Calculated properties

Formula & Symmetry & System & Functional & Remark & Result \\
\hline
reaction RuCp(CO)2* → Ru(CO)2* + (Cp)* on Ru(10-15) & - & - & harmonic transition-state theory on optB88-vdW//rev-vdW-DF2 & the same calculation in rev-vdW-DF2 missed its lab check on barriers; an adsorbate's ring lies on the surface, and has nearly left its metal & log10 of the rate constant of the forward reaction in s⁻¹ at 200 °C 9.3; log10 of the rate constant of the forward reaction in s⁻¹ at 300 °C 9.9; log10 of the rate constant of the forward reaction in s⁻¹ at 400 °C 10.3 \\
monoclinic HfO2 & P21/c & C on O's site next to La on Hf's site, in its lowest form at each charge & DFT-HSE06 & the supercell may bias an open shell's anisotropy; not checked against measurements & sensitivity of the defect formation energy to biaxial tensile strain in the (001) plane, charge state -2, electron chemical potential at the VBM -423 meV/%; dE_f/dε (uniaxial stress ∥ [100], tensile ε > 0, q = -2, E$_{F}$ = E$_{VBM}$) -184 meV/% \\
interstitial O near the interface of Al2O3 on cation-terminated In0.5Ga0.5As(001) & - & 0.7 Å into the In0.5Ga0.5As from interface 2, the lower cation-terminated (001) face of In0.5Ga0.5As against Al2O3, bonded to 1 As + 1 In at charge +2, bonded to 1 Al + 1 Ga + 1 In at charge -2, Fermi level at the VBM of In0.5Ga0.5As, against O2 molecules & DFT-r2SCAN & one site in one model; includes a wider rearrangement of the stack; the defect moves or rebonds away from this site; a charge may be bound only by the small cell; its depth differs with its charge; not checked against measurements & formation energy, charge state -2 -0.92 eV \\
the reaction CH3CH(CH3)NH2* → CH3CH(CH3)NH* + H* on Al-terminated Ni2Al3(10-11) & - & - & rev-vdW-DF2 & not checked against measurements & reaction energy with each species adsorbed separately -0.93 eV \\
amorphous InGaZnO_x (In/Ga/Zn molar ratio 2/1/3) & - & O atom (bonded to 2 In and 2 Zn; 2.63 Å from the defect) at an O vacancy holding two H (charge +2; as one H on metal and a hydroxyl; the missing O was bonded to 3 In and 1 Zn; nearest metals In at 2.1 Å, In at 2.1 Å, Zn at 2.5 Å, In at 2.6 Å and Zn at 3.2 Å) & DFT-r2SCAN & such values missed their lab check; a learned potential made the glass & nuclear quadrupole coupling constant C_Q of ¹⁷O -2.56 MHz; electric-field-gradient (EFG) asymmetry η 0.84 \\
Si(100)-(2×1), with one H on each dimer atom & - & F atom (in C5HCuF6O2; bonded to C; one of 6 alike) of the adsorbed product of the step Si-H* + Cu(hfac)2 → Si-Cu(hfac)* + Hhfac, coverage 0.85 per nm² & HSE06 ΔSCF on r2SCAN+rVV10 geometries & its lab check passed, but had no case like this; the product may have lower forms & F 1s core-level binding energy (CLBE, from the surface's pre-adsorption vacuum level, aligned to one measured peak) 692.73 eV \\
transition state 1 of the aqueous Si(NH$_{2}$)$_{3}$-NH$_{2}$ + H$_{3}$PO$_{4}$ reaction (Si-N cleavage, silicon nitride cluster model) & - & 6 further explicit waters, etchant at 1 mol/L, associative path; at this point: Si-O forms and H transfer & ωB97M-V/SMD//B3LYP-D4 & - & Si–N(leaving group) Wiberg bond index 0.53; charge of the central Si in Knizia's intrinsic atomic orbital scheme 1.75 e; leaving N atom charge (IAO) -0.78 e; Si-O WBO (bond being formed) 0.15 \\
W5Si3 & I4/mcm & Cl at a vacancy of W near W on Si's site, replacing one 8h Si atom & RPBE & not checked against measurements & formation energy relative to that of Cl on Si's site, at the 8h Si site -0.28 eV \\
amorphous InGaZnO_x (In/Ga/Zn molar ratio 2/3/1) & - & In atom (bonded to 6 O; 2.70 Å from the defect) at interstitial H (charge +1; as a hydroxyl; nearest metals Ga at 2.4 Å, Ga at 2.6 Å, In at 2.7 Å, Ga at 2.8 Å and Ga at 3.0 Å) & DFT-r2SCAN & not checked against measurements; a learned potential made the glass; without the cell's charged background, about 0.2 eV higher per unit of positive charge; with the core hole its sign may differ & ΔE$_{B}$(In 1s, initial state) with respect to the pristine-film In average -0.09 eV; ΔE$_{B}$(In 1s, initial state) with respect to the same site in the defect-free cell -0.08 eV \\
*SiHI$_{3}$ → *SiI$_{3}$ + *H on the Co/Si-terminated CoSi$_{2}$(110) facet & - & - & RPBE//rev-vdW-DF2 & it probably has a faster way to split; the saddle is mainly another motion than the bond's breaking; the top lies below the separated reactants or products & energy of the activated complex relative to the reactant in the gas phase 0.15 eV \\
loss of one O atom from adsorbed MoO$_{2}$Cl$_{2}$ to the Mo(321) surface, leaving MoOCl$_{2}$* and O*, at a NH precoverage of 12.6 per nm² & - & 1.11 nm² surface supercell & harmonic transition-state theory on optB88-vdW//rev-vdW-DF2 & the same calculation in rev-vdW-DF2 missed its lab check on clean surfaces' barriers; a bond is so stretched that an adsorbate may be little more than its pieces; it may split as it lands; the barrier may be far too high, as the path may not begin at the reactant's lowest pose; the layer rearranges into a higher form than its reference, and a lower one may exist; the barrier may be far too high, as the top wasn't joined to the reactant; no saddle, as the path falls straight to the products; may be too fast, as any rise to the separated fragments isn't counted & log10 of the rate constant of the forward reaction in s⁻¹ at 200 °C 5.8; log10 of the rate constant of the forward reaction in s⁻¹ at 300 °C 7.0; log10 of the rate constant of the forward reaction in s⁻¹ at 400 °C 7.8 \\
α-cristobalite SiO2(101) with 4.9 single silanols per nm² & - & reaction Zn-O-H* + SiH(NMe2)3 → Zn-O-SiH(NMe2)2* + HNMe2 (next cycle's ligand exchange; following O-H* + ZnMe2 → O-ZnMe* + CH4 and then O-ZnMe* + H2O → O-Zn(OH)* + CH4; the grafted Zn is bonded to one O and one OH of the surface), 1.63 nm² cell & r2SCAN+rVV10 & this method missed its lab check on barriers; a higher saddle may lie on the way; the barrier may be largely the molecule's release from another site; the by-product is still bonded; the reference surface relaxed to a lower form & transition-state energy relative to the adsorbed products 0.06 eV \\
β-Si$_{3}$N$_{4}$(10$\bar{1}$0) termination carrying 4.5 NH$_{2}$ + 4.5 NH per nm² & - & Cl atom (bonded to Si; one of 4 alike) of intact adsorbed SiCl4, coverage 0.76 × 10¹⁴ cm⁻² & r2SCAN ΔSCF on r2SCAN+rVV10 geometries & not checked against measurements & E$_{B}$(Cl 2p3/2) − E$_{B}$(Cl 2p3/2, Cl bonded to Si in SiCl$_{4}$ gas) -4.27 eV; ΔBE_initial(Cl 2p3/2) vs. Cl bonded to Si in SiCl$_{4}$(g) -3.13 eV; core-hole screening part of the Cl 2p3/2 CLS relative to Cl bonded to Si in an isolated SiCl$_{4}$ molecule -1.14 eV \\
gaseous TaCl(OH) & - & name: chloro(hydroxo)tantalum & binary-encounter-Bethe (BEB) theory on Hartree-Fock orbitals with an ωB97M-V threshold & not checked against measurements; a ground state's spin is unsure & total cross section for ionization by electron impact at 8 eV 0.102 Å²; total cross section for ionization by electron impact at 10 eV 0.714 Å²; total cross section for ionization by electron impact at 12 eV 1.36 Å² \\
gas-phase dissociative electron attachment e⁻ + GeMe3(NSi2H6) → GeMe3 + NSi2H6⁻ & - & - & CCSD(T)//ωB97X-D3(BJ) & not checked against measurements & thermochemical threshold at 0 K 1.28 eV \\
a-Ta$_{2}$O$_{5}$, surface OH number density = 4.7 per nm² & - & etch step *Ta + *OH + HCl(g) → *Ta-Cl + H2O(g) (HCl turning OH into H2O), surface unit cell of 1.27 nm² & r2SCAN+rVV10 & one patch of a glass that a learned potential made; the surface is metastable, as it has a lower form & r(Ta–Cl) for the newly formed bond, product 2.48 angstrom \\
A-lanthanum(III) oxide & - & Si-N pair ($\mathrm{Si_{La}}$–$\mathrm{N_{O}}$), charge -2, on the O site with 6 La at 2.73 Å, atom: Si with 2 O at 1.76 Å, 1 N at 1.81 Å and 4 La at 3.20 to 3.25 Å, part of the defect & HSE06 ΔSCF on r2SCAN geometries & such values missed their lab check; the frozen core may make Si's shifts 10 to 20% too large & Si 2p XPS chemical shift vs. Si on the La site (q = +1) -2.45 eV \\
gaseous TiCl3 & - & name: titanium trichloride & G0W0@ωB97X-D3(BJ)//ωB97X-D3(BJ) & not checked against measurements & vertical ionization energy from occupied level 7 (counted from the HOMO, degenerate levels as one) 14.0 eV; vertical ionization energy from occupied level 8 (counted from the HOMO, degenerate levels as one) 24.8 eV \\
the aqueous cleavage of the Si-O bond of Si(OH)F2-OSi(OH)3 (a cluster model of SiO2) by HO2⁻ (keeping its O-O bond) & - & 3 further explicit waters, etchant at 1 mol/L, associative path & ωB97M-V/C-PCM//B3LYP-D4 & this method missed its lab check & ΔG of the reactant complex vs. separated reactants (25 °C) -54.8 kJ/mol; Gibbs free energy of the first transition state (Si-O bond formation and H transfer) relative to the separated reactants at 25 °C -18.4 kJ/mol; Gibbs energy change from the separated reactants to the first intermediate (adduct) at 25 °C -57.3 kJ/mol; ΔG‡(TS2) with respect to the separated reactants for Si–O bond formation at 25 °C -11.7 kJ/mol; G(INT2, adduct) − G(separated reactants) at 25 °C -20.7 kJ/mol; Gibbs free energy of TS3 (3 H transfers) relative to the separated reactants at 25 °C 17.0 kJ/mol \\
gas-phase dissociation YCl2(OSiMe3)⁻ → YCl2 + OSiMe3⁻ & - & - & ωB97M-V//ωB97X-D3(BJ) & not checked against measurements & E$_{diss}$ at 0 K 4.06 eV \\
amorphous In-Zn-O with In:Zn = 1:1 & - & O atom (bonded to 2 In and 2 Zn; 2.70 Å from the defect) (the higher in coupling of 2 such) at an O vacancy with one H 4.6 Å away (charge -1; as H on metal; the missing O was bonded to 3 In and 1 Zn; the metals nearest to the vacant site are In at 1.7 Å, In at 2.3 Å, In at 2.5 Å, In at 2.5 Å and Zn at 3.5 Å) & LAK on r2SCAN geometries & such values missed their lab check; a learned potential made the glass; it may ionize in a larger cell; metals trap two of the electrons, and in HSE06 such forms are almost never as stable as charge +1 & nuclear quadrupole coupling constant C_Q of ¹⁷O -1.53 MHz \\
reaction Ir(Me-amd)(CO)2* → Ir(CO)2* + Me-amd* on Ir(111) precovered with 7.4 Si per nm² & - & 1.61 nm² cell, Me-amd: N,N'-dimethylacetamidinate & harmonic transition-state theory on rev-vdW-DF2 & this method missed its lab check on clean surfaces' barriers; the barrier may be far too high, as the path may not begin at the reactant's lowest pose; the path may rise further; only an estimate, as no saddle converged; may be too fast, as any rise to the separated fragments isn't counted & log10 γ at 300 °C, γ = reaction probability per gas-surface collision 0.0 \\
the reaction SiH3Cl* → SiH3* + Cl* on Ni-terminated δ-Ni2Si(100) (axes b < a < c) precovered with 5.7 CO per nm² & - & 1.05 nm² cell & r2SCAN+rVV10//rev-vdW-DF2 & the same calculation in rev-vdW-DF2 missed its lab check on clean surfaces' barriers; the barrier may be too high, as the path starts above the reactants' lowest state; the layer rearranges into a higher form than its reference, and a lower one may exist; no saddle was found on the path & E$_{a}$,app along the proposed path (gas-phase reactant as reference) -0.72 eV; adsorbate-induced change in the proposed pathway's maximum energy with respect to the clean surface (gas reference) 0.78 eV \\
inverse spinel dizinc stannate & P4$_{1}$22 & interstitial H atom & DD-RSH-CAM & a lower state may be missing; this method missed its lab check & highest thermodynamically stable charge state 1 e; q$_{min}$ (lowest stable charge state) 0.00 e \\